DFT results

Crystal & Space group & Case & Theory & Result \\
\hline
FeSi$_5$ & I4/mcm & in the FeGa$_5$ lattice & DFT (PBEsol) & total magnetic moment per atom 0.20 μ_B/atom \\
PF$_3$ & Ama2 & (100) biaxial strain, ε = -0.75% & r2SCAN+D4 & m$_e$* 1.85 m₀ \\